Computed values

compound	space group	system	method	result
Bi₁₂SbO₂₀	#197	Sb-121 Moessbauer spectrometry	r2SCAN	isomer shift against InSb (Sb) 5.36 mm/s; quadrupole coupling (Sb) 0.00 mm/s
Ce(AsO₄)F	#62	-	r2SCAN	bulk over shear modulus 2.46; longitudinal sound speed 5.62 km/s; transverse sound speed 2.88 km/s; mean sound speed 3.23 km/s; Debye temperature 392 K; minimum lattice thermal conductivity 1.1 W/(m K)
YAgAu2	Fm-3m	-	r2SCAN	interband ε2 (3 eV) 3.6; interband ε2 (5 eV) 6.8
CaRhAl₄Si₂	#123	-	r2SCAN	formation energy -0.57 eV per atom